Simulation summary

formula & symmetry & functional & saturation magnetisation μ_0M_s [T] \\
\hline
monoclinic CoMnSc2O6 & P2_1/c & r2SCAN+U & 0.70 \\